DFT results

crystal, symmetry, functional, result
BaYNiO4, I4mm, r²SCAN+U, L* value 41; a* value -2; color parameter b* 2; chroma C* 3
Ti10CrSb5, I422, r2SCAN meta-GGA, volume 18.2 Å3/atom
Pd6AgZn, P4/mmm, r2SCAN meta-GGA, shortest Pd–Pd distance 2.71 angstrom; dNN(Pd–Zn) 2.71 angstrom; dNN(Pd–Ag) 2.79 angstrom
MnPdAs, P-62m, r2SCAN meta-GGA, imaginary part of the interband dielectric function at 3 eV 14; imaginary part of the interband dielectric function at 5 eV 7.0